## NbW₂Mo₈ in C2/m
r2SCAN results
shortest Nb–neighbor distance in the first coordination shell: 2.752 angstrom
longest Nb bond length in the first coordination shell: 2.763 angstrom